DFT results

According to HSE06+D3(BJ), C18H10Cl2Sb2O4 in P2_1/c has a formation enthalpy of -0.1 eV atom⁻¹. At the MS2 level, Sr2PbH8 in C2/m (remark: doubtful: it includes the strain energy of another functional's geometry) shows a formation enthalpy of 0.0 eV atom⁻¹. At the rev-vdW-DF2 level, In2B2Sb3As in P3m1 shows a formation enthalpy of 0.4 eV atom⁻¹. At the PET-OMAD-S (machine-learned potential) level, Ca2Al3Ga5 in P2 shows a formation enthalpy of -0.3 eV atom⁻¹. At the WC level, CaSnCl6 in R-3 (remark: doubtful: it includes the strain energy of another functional's geometry) shows a formation enthalpy of -1.5 eV atom⁻¹. At the PBE level, Ca2Co6As5 in I4/mmm shows a formation enthalpy of -0.5 eV atom⁻¹. According to SCAN, SrBi2NbO6 in R3 has a formation enthalpy of -2.1 eV atom⁻¹. At the HSE06 level, CsRhS2 in R3m shows a formation enthalpy of -0.9 eV atom⁻¹. At the vdW-DF2 level, Sc3BiO in Pm-3m shows a formation enthalpy of -1.4 eV atom⁻¹. At the WC level, Zr3Pt2NiSi3 in P3m1 (remark: doubtful: it includes the strain energy of another functional's geometry) shows a formation enthalpy of -1.0 eV atom⁻¹. At the SCAN level, Ti3AlN in Pm-3m (remark: doubtful: it includes the strain energy of another functional's geometry) shows a formation enthalpy of -1.0 eV atom⁻¹. At the HSE06 level, MgBe2Zn2S5 in R3m shows a formation enthalpy of -1.1 eV atom⁻¹.